We ran r²SCAN on a Si dangling bond (backed by one Ge, one O and one Si) with Al in place of the Si near the interface of HfO2/SiO2 on Si0.75Ge0.25(001) strained to Si (0.6 Å below interface 1 on the Si0.75Ge0.25 side, top SiO2/Si0.75Ge0.25(001) interface) (remark: one site in one model; not checked against measurements) and found that its passivation reaction energy (negative if exothermic) exchanging atoms with fcc Al and Si (Fermi level at mid-gap of Si0.75Ge0.25) is -0.99 eV.